First-principles data

At the r2SCAN level, millerite-type NiSe shows an incompressibility of 74 GPa.
At the r2SCAN shifted to the HSE06 gap+SOC level, Ba2HOAt (space group C2/m) shows a n(0) of 2.01, an optical dielectric constant of 4.05, a refractive index n (λ = 589 nm) of 2.09, a long-wavelength Δn of 0.033, a birefringence at 589 nm of 0.039 and a constringence of 18.
According to r2SCAN+rVV10, Cs2RbPuCl6 (space group P21/c) has a magnitude of the Pu spin magnetic moment with spin-orbit coupling of 4.54 μB and a net spin magnetic moment including spin–orbit interaction of 4.85 μB per formula unit.
At the r2SCAN+rVV10 level, LaSb3S6 (space group P21/m) shows a sulfur 3p occupation number per atom of 4.6 and a band center ε_3p − E$_{VBM}$ of occupied S states of -2.57 eV.
At the r2SCAN level, Sr$_{3}$AtO$_{6}$ (space group R$\bar{3}$) shows an atomic volume of 17.5 A^3/atom.
At the r2SCAN+rVV10 level, N$_{2}$H$_{8}$NbCl$_{6}$ (space group Fm$\bar{3}$m) shows an EFG tensor eigenvalue V$_{zz}$ for N of -0.06 ×10²¹ V/m², an electric field gradient asymmetry η at the nitrogen nucleus of 0.00, a magnitude of e²qQ/h at the N site of 0.030 MHz, a N NQR frequency ν$_{NQR}$ (highest line) of 0.022 MHz, an EFG tensor eigenvalue V$_{zz}$ for H of 3.10 ×10²¹ V/m² and an electric field gradient asymmetry η at the hydrogen nucleus of 0.00.
At the r2SCAN+rVV10 level, Tl2NpO2Cl4 (space group C2/m) shows an energy above the hull (EAH) of 3 meV atom⁻¹, a cohesive energy (E$_{coh}$) of 4.22 eV atom⁻¹, a D$_{calc}$ of 6.19 g/cm³ and a DFT+SOC formation energy of -1.902 eV atom⁻¹.
At the r2SCAN level, MnMg$_{2}$LaN$_{4}$ (space group Pmn2$_{1}$) shows a hole effective mass along b of 1.9 m₀, a hole effective mass along the c axis of 3.5 m₀ and an a-axis hole effective mass of 4.2 m₀.
At the r2SCAN+U+rVV10 level, CsCoScCl6 (space group C2) shows a formation energy of -1.95 eV atom⁻¹.
According to r2SCAN, SnRh$_{5}$Ca$_{2}$B$_{2}$ (space group P4/mbm) has an elastic stiffness constant C$_{11}$ of 236 GPa, an elastic stiffness constant C$_{12}$ of 147 GPa, an elastic stiffness constant C$_{13}$ of 101 GPa, an elastic stiffness constant C$_{33}$ of 310 GPa, an elastic stiffness constant C$_{44}$ of 76.1 GPa and an elastic stiffness constant C$_{66}$ of 71.6 GPa.
At the r2SCAN+rVV10 shifted to the HSE06 gap level, C11H13N5NiOS4 (space group P21) shows a n(0) of 2.09, an optical dielectric constant of 4.37, a refractive index n (λ = 589 nm) of 2.79, a long-wavelength Δn of 0.703, a birefringence at 589 nm of 1.487 and a lowest photon energy with direct absorption coefficient α$_{dir}$ ≥ 1 μm⁻¹ of 2.19 eV.
At the r2SCAN level, Al$_{2}$Ag$_{2}$TeS$_{3}$ (space group C2) shows a B/G of 3.20, a longitudinal acoustic velocity of 4.40 km/s, a shear sound velocity of 2.07 km/s, a mean sound speed of 2.32 km/s, a Debye temperature T$_{D}$ of 242 K and a κ$_{min}$ of 0.58 W/m-K.
According to r2SCAN, InRh$_{2}$Si (space group Pmmn) has an absorptive part of the interband relative permittivity at 0.5 eV of 47, an absorptive part of the interband relative permittivity at 0.75 eV of 47, an absorptive part of the interband relative permittivity at 1 eV of 30, an absorptive part of the interband relative permittivity at 1.25 eV of 23, an absorptive part of the interband relative permittivity at 1.5 eV of 17 and an absorptive part of the interband relative permittivity at 2 eV of 14.
At the r2SCAN+U+rVV10 level, C3H7CoNO7 (space group P212121, No. 19) shows an incompressibility of 21 GPa.
According to r2SCAN, Pt$_{5}$Se$_{4}$ (space group P2$_{1}$/c) has a platinum 5d occupation number per atom of 8.8, a centroid of the occupied Pt 5d PDOS (E$_{F}$ = 0) of -3.43 eV, a selenium 4p occupation number per atom of 4.3 and a centroid of the occupied Se 4p PDOS (E$_{F}$ = 0) of -4.58 eV.
At the r2SCAN level, BiLa$_{3}$O$_{4}$Cl$_{4}$ (space group Amm2) shows a mean Bader basin volume V$_{Bader}$ of La of 18.8 Å^3, a mean Bader basin volume V$_{Bader}$ of Bi of 19.5 Å^3, a mean Bader basin volume V$_{Bader}$ of O of 12.7 Å^3 and a mean Bader basin volume V$_{Bader}$ of Cl of 26.8 Å^3.
According to r2SCAN, Cs2K4Mg2O5 (space group C2/m) has an atomic volume of 21.6 A^3/atom.
According to r2SCAN, W$_{3}$SnRb$_{2}$O$_{12}$ (space group C2) has a DOS effective mass m$_{d}$* of the conduction band of 6.5 m₀, an electron effective density of states (Nc) at 300 K of 4.1e+20 cm⁻³, a spacing of the two lowest CBs of 0.49 eV, a hole effective mass m$_{h}$* of 5.8 m₀, a m$_{dh}$* of 12 m₀ and a valence band effective density of states N$_{v}$ at 300 K of 1.1e+21 cm⁻³.
At the r2SCAN level, AuCoTh$_{2}$ (space group P2$_{1}$/m) shows a 400–700 nm absorption cross section per volume of a sphere in water in the small-particle limit of 15 μm²/μm³ and a 700–1350 nm absorption cross section per volume of a sphere in water in the small-particle limit of 4.4 μm²/μm³.
According to r2SCAN, MoCrP2 (space group P63/mmc) has an elastic stiffness constant C$_{11}$ of 224 GPa, an elastic stiffness constant C$_{12}$ of 56.9 GPa, an elastic stiffness constant C$_{13}$ of 102 GPa, an elastic stiffness constant C$_{33}$ of 294 GPa and an elastic stiffness constant C$_{44}$ of 156 GPa.
According to r2SCAN+rVV10, TiAsTe$_{4}$ (space group C2/m) has an absorptive part of the interband relative permittivity at 0.5 eV of 35, an absorptive part of the interband relative permittivity at 0.75 eV of 24, an absorptive part of the interband relative permittivity at 1 eV of 30, an absorptive part of the interband relative permittivity at 1.25 eV of 24, an absorptive part of the interband relative permittivity at 1.5 eV of 20 and an absorptive part of the interband relative permittivity at 2 eV of 14.
According to r2SCAN, AlZnLa$_{2}$ (space group P4/mmm) has a spectral width of the hyperbolic regime of 0.00 eV and a ⟨ε$_{2}$^inter⟩ (800–2500 nm) of 33.
At the r2SCAN+rVV10 level, Sn$_{2}$Tl$_{2}$S$_{5}$ (space group C2/c) shows an incompressibility of 35 GPa.
According to r2SCAN, Nb$_{6}$Ta$_{3}$Ti (space group P2$_{1}$/m) has a DOS(E$_{F}$) of 1.36 per eV per atom.